Computed values

Crystal	Case	Theory	Remark	Result
clean W(110) surface	surface W atom (bonded to 10 W, and to Sn of the adsorbate; level with the adsorbate-free surface's top heavy atom) beside intact adsorbed Sn(NMe2)4, adsorption density 0.88 nm⁻²	r²SCAN on r²SCAN+rVV10 geometries	at best metastable, as a reacted form is lower	Bader charge of W (ground state) -0.04 e; Bader charge of W (with the core hole, counting its charge) -0.63 e
NiAl(110) (clean surface)	W atom (bonded to 6 Cl, and to 2 Ni and 2 Al of the surface) of intact adsorbed WCl6, adsorption density 1.08 nm⁻²	r²SCAN on r²SCAN+rVV10 geometries	partly dissociated, with a bond stretched by over 18%; may be in another magnetic state; at best metastable, as a reacted form is lower	Bader charge of W (ground state) 1.65 e; Bader charge of W (with the core hole, counting its charge) 1.26 e; local spin moment of W (ground state) 0.00 μB; local spin moment of W (with the core hole) 1.56 μB; adsorbate's gain of Bader electrons with the core hole (which overstates the charge transfer) 1.25
excess W atom in non-crystalline W64B20N16	initially placed in the largest voids and relaxed, averaged over sites	r2SCAN	a learned potential made the glass	Bader charge of W (at the easiest hop's saddle) 0.80 e; Bader volume of W (at the easiest hop's saddle) 14.5 Å³; magnetic moment of W (at the easiest hop's saddle) 0 μB; distance from W to its nearest atom (at the easiest hop's saddle) 2.00 Å